Simulation summary

r²SCAN predicts that orthorhombic molybdenum chromium germanide (MoCr₂Ge) in Ama2 has a volume of 12.9 Å³/atom.